Calculated properties

Calculations on Sn at the Bi position in BiCs2I6In in R-3 (1 in 4) with PET-OMat-S (machine-learned potential) yield an energy of substitution of -0.2 eV. Calculations on F substituting for O (site 2 of 2) in a sheet of MoO2Cl2 (1 in 8) with r²SCAN+rVV10 (remark: doubtful: it includes the strain energy of another functional's geometry) yield an energy of substitution of -0.8 eV. With r²SCAN, we obtain for S substituting for Se (site 1 of 2) in a sheet of Sb2Se3 (1 in 18) (remark: doubtful: it includes the strain energy of another functional's geometry) an energy of substitution of -0.1 eV. With r²SCAN, we obtain for Li at the Hg position in HgSSe2Zn2 in P3m1 (1 in 4) an energy of substitution of -1.6 eV. With MS0, we obtain for Se substituting for O (site 2 of 2) in 6H-BaRuO3 in P63/mmc (1 in 18) (remark: doubtful: it includes the strain energy of another functional's geometry) an energy of substitution of 4.3 eV. With PBEsol, we obtain for Zn at the Au position (6-fold site) in Au7InSb2Sn2 in Fmmm (1 in 14) (remark: doubtful) an energy of substitution of 0.4 eV. Calculations on Cl at the O position (6-fold site) in K3NO3 in I4cm (1 in 12) with r²SCAN yield an energy of substitution of -1.3 eV. Calculations on Zn at the Pt position (site 3 of 4) in AlPt9Sn2 in P4/mmm (1 in 36) with PBEsol yield an energy of substitution of 0.0 eV. Calculations on Cd at the Au position (site 5 of 6) in Ag2Au10La in P-1 (1 in 20) with r²SCAN yield an energy of substitution of -0.3 eV. With PET-OMat-S (machine-learned potential), we obtain for Pb at the vanadium position (site 2 of 2) in MoS8TiV2 in Pmm2 (1 in 4) (remark: doubtful: it includes the strain energy of another functional's geometry) an energy of substitution of 5.6 eV. With r²SCAN, we obtain for S at the Cr position in C40 chromium disilicide (1 in 9) an energy of substitution of 4.9 eV. Calculations on I at the Cl position (site 1 of 3) in CaCl6CsMn in C2 (1 in 18) with r²SCAN yield an energy of substitution of 1.0 eV. With SevenNet-0 (machine-learned potential), we obtain for Li substituting for Zn in Gd2ZnO4 in C2/m (1 in 4) an energy of substitution of -0.5 eV. Calculations on N at the S position (site 8 of 8) in Hf2S8TiZr in P1 (1 in 16) with rVV10 (remark: doubtful: it relaxed to a cell whose proportions differ from the given one's by over 8%) yield an energy of substitution of 1.6 eV. Calculations on Ni at the Mo position in β-molybdenum diboride in R-3m (1 in 8) with r²SCAN yield an energy of substitution of 2.2 eV. Calculations on I at the Se position in Cd3SeTe2 in Cc (1 in 6) with PET-OMat-S (machine-learned potential) yield an energy of substitution of 0.3 eV. Calculations on Au substituting for Hg (site 5 of 5) in Hg5SeTe4 in Cm (1 in 15) with BEEF-vdW (remark: doubtful: it includes the strain energy of another functional's geometry) yield an energy of substitution of 0.3 eV. With PBEsol, we obtain for Sn at the Ga position in GaS6Y3 in Cmc21 (1 in 4) an energy of substitution of 1.6 eV. Calculations on Al at the Ge position in GeLa4Te3 in Cmmm (1 in 4) with HSE06 (remark: doubtful: it includes the strain energy of another functional's geometry) yield an energy of substitution of 1.8 eV. With PBEsol, we obtain for S at the P position (next to 4 Nb, 4 P and 1 Ta) in NbP2Si2Ta in P4mm (1 in 16) an energy of substitution of -0.1 eV. Calculations on Re at the Ni position (site 1 of 2) in Ni4O8Sr in R-3m (1 in 8) with r²SCAN (remark: doubtful: it includes the strain energy of another functional's geometry) yield an energy of substitution of -2.2 eV. Calculations on Cd substituting for In in Cu5In in P-62m (1 in 6) with HSE06 (remark: doubtful) yield an energy of substitution of 0.2 eV. With vdW-DF-C09, we obtain for Hf at the Ti position in BNi2Rh4Ti2 in I4/mmm (1 in 8) (remark: doubtful: it includes the strain energy of another functional's geometry) an energy of substitution of -0.6 eV. With PET-OMat-S (machine-learned potential), we obtain for Pd at the Ir position (site 2 of 2) in CrIr6V in P-6m2 (1 in 18) an energy of substitution of 0.7 eV. Calculations on vanadium at the W position (site 3 of 3) in MoW5 in P4/mmm (1 in 20) with r²SCAN+SOC yield an energy of substitution of -0.4 eV. With HSE06, we obtain for B at the C position in CFeGaMn2 in P2/m (1 in 6) (remark: doubtful: it includes the strain energy of another functional's geometry) an energy of substitution of 0.0 eV. Calculations on Sn substituting for Ti (site 4 of 4) in HfTi4NbN6 in Pm (1 in 8) with HSE06 yield an energy of substitution of 6.9 eV. With HSE06, we obtain for In at the Sn position in Hg3S4Sn in I-42m (1 in 4) (remark: doubtful: it includes the strain energy of another functional's geometry) an energy of substitution of -0.6 eV. With vdW-DF2, we obtain for Sb substituting for Al in V2AlC MAX phase in P63/mmc (1 in 8) (remark: doubtful: it includes the strain energy of another functional's geometry) an energy of substitution of 1.9 eV. With HSE06, we obtain for Sb at the Te position (site 1 of 2) in Cd2SeTe3Zn2 in C2 (1 in 12) (remark: doubtful: it includes the strain energy of another functional's geometry) an energy of substitution of 2.1 eV. Calculations on Te at the Si position in Ca3OSi in Imma (1 in 6) with PET-OMat-S (machine-learned potential) yield an energy of substitution of -0.8 eV. With SevenNet-0 (machine-learned potential), we obtain for As at the Si position (9-fold site) in Pt2Si3Y3 in Cmcm (1 in 18) an energy of substitution of -0.7 eV.